Calculated properties

Within PBEsol ΔSCF on r2SCAN+rVV10 geometries, a surface Al atom (bonded to 6 Ru and 3 Al, and to O of the adsorbate; level with the adsorbate-free surface's top heavy atom; one of 2 alike) beside reacted SiMe3(OMe) (split into C3H9OSi (on Al and Ru) and CH3 (on Al and Ru)) on bare RuAl(110) (coverage 1.00 per nm²) (remark: its lab check passed, but had no case like this; its calibration, in a metal, may not carry over; other products may be lower) is found to have a core-level Al 2p3/2 binding energy (from the Fermi level, calibrated to one measured line) of 72.28 eV. Within RPBE//r2SCAN+rVV10, the etch step *AlF2 + *F → AlF3(g) (the Al is an adatom, and takes F from the terrace) on (110) NiAl with 1.1 F nm⁻² on its terrace (simulation cell with a 0.92 nm² cross-section parallel to the surface) (remark: not checked against measurements) is found to have a desorption energy of the gaseous product of 0.66 eV and a desorption energy of the gaseous product (from its lowest adsorbed form found) of 1.15 eV.